DFT results

Ni₃Co₃FeMn [P-4m2, no. 115], -1% (001) biaxial strain by r²SCAN → lattice parameter a 3.471 Å, length of lattice vector c 7.379 Å, crystallographic density D_x 8.659 g/cm3, mean nearest-neighbor separation 2.455 Å, min. Co–1NN distance 2.455 Å, longest Co–X distance (X = first-shell neighbor) 2.557 Å
antiperovskite Co₃ZnC, fixed MgCo₃C cell by SCAN → density of states within about 0.2 eV of the Fermi energy 0.632 states/eV per atom, spin polarisation of the electronic states near the Fermi level -48.65 %, maximum spin magnetic moment on a single atom 1.611 μB
Al₃CuRh [P-3m1, no. 164] by SevenNet-l3i5 (machine-learned potential) → enthalpy of formation -0.59 eV/atom
AlGaN₂ [P3m1, no. 156], +2% (0001) biaxial strain by r²SCAN → elastic strain energy 11.95 meV per atom, ⟨σ_∥⟩ (tension positive) 8.713 GPa
selenium [P3₁21, no. 152], -2.4% (0001) biaxial strain, out-of-plane dimension fixed by PBE+D3 → elastic strain energy 5.497 meV per atom, ⟨σ_∥⟩ (tension positive) -1.083 GPa
TlKCl₂ [P-3m1, no. 164], fixed KTlBr₂ cell by r²SCAN → calculated band-gap energy 4.16 eV
GaScO₃ [P6₃/mmc, no. 194] by r²SCAN → average volume per atom 11.1 Å³/atom
SnSiO₄ [P2, no. 3], -2.4% (100) biaxial strain by rigid-ion Morse (force field) → elastic strain energy 2.629 meV per atom, ⟨σ_∥⟩ (tension positive) -1.156 GPa
CrNiF4 [Cmmm] by PET-OMat-S (machine-learned potential) (remark: not the ground state) → average volume per atom 12.4 Å³/atom
Ni₅Fe₂Mn [C222, no. 21], +1% (001) biaxial strain by GGA-PBEsol → density of states within about 0.2 eV of the Fermi energy 0.931 states/eV per atom, spin polarisation of the electronic states near the Fermi level -43.12 %, maximum spin magnetic moment on a single atom 2.980 μB, elastic strain energy 2.548 meV per atom, ⟨σ_∥⟩ (tension positive) 3.712 GPa
cobalt(II) bromide, 2D sheet, uniaxial ε = +1.6% along the shortest lattice translation by GGA-PBEsol → electron work function 5.69 eV
BiNbLi₂O₆ [R3, no. 146] by SevenNet-0 (machine-learned potential) → arithmetic mean of the Voigt and Reuss shear moduli 23.38 GPa, isotropic Young's modulus in the Voigt–Reuss–Hill (VRH) scheme 62.54 GPa, C11 143.8 GPa, C12 72.60 GPa, C13 21.78 GPa, C33 91.01 GPa
Na2In2S3 [C2/m], +0.8% biaxial strain in the (010) plane by RPBE → calculated minimum direct band gap 1.544 eV
CuAg₅Sb₂ [Pmm2, no. 25] by PET-MAD-S 1.6 (machine-learned potential) (remark: without LO-TO splitting) → highest phonon wavenumber at q = 0 (without LO–TO splitting) 145 cm^-1
Ga₂AsSb [P3m1, no. 156] by PET-MAD-S 1.6 (machine-learned potential) → lowest zone-centre optic mode frequency (negative when imaginary) 55.15 cm^-1
CoFe₃ [P4/mmm, no. 123] by PET-OMat-S (machine-learned potential) → enthalpy of formation -0.04 eV/atom